C$_9$H$_6$N$_3$O$_7$Tb (P$\bar{1}$)
functional: r2SCAN+rVV10
layer thickness between outermost nuclei: 13.59 Å
layer spacing in the crystal: 9.91 Å
shortest contact between layers: 1.81 Å